Simulation summary

compound & symmetry & system & method & remark & top zone-centre optical mode [cm⁻¹] \\
\hline
Pd$_3$In & Pm-3m & +1.5% biaxial strain in the (111) plane & MACE-MPA-0 (machine-learned potential) & without LO-TO splitting & 165 \\
Cs$_2$AuCdI & P4/nmm & at 4 GPa & r²SCAN & without LO-TO splitting & 124 \\
Sr$_3$Ga$_3$Ge$_2$SbO$_{14}$ & P321 & - & PBEsol & without LO-TO splitting & 802 \\
Ba$_2$CuNiGe$_6$ & Amm2 & - & PBEsol & without LO-TO splitting & 221 \\
Sc$_2$NO & R-3m & - & PBEsol & without LO-TO splitting & 544 \\
V$_2$Co$_3$Al & P4/mmm & - & PBEsol & without LO-TO splitting & 353 \\
ordered Ge$_{0.5}$Sn$_{0.5}$O$_2$ & Cc & - & r2SCAN+D3(BJ) & without LO-TO splitting & 938 \\
TaRhCu$_4$ & F-43m & - & PBEsol & without LO-TO splitting & 401 \\